Calculated properties

Cs3RbN6I2 (P4) | r2SCAN+D3(BJ) (remark: doubtful: it includes the strain energy of another functional's geometry) | formation energy from the elements -0.82 eV/atom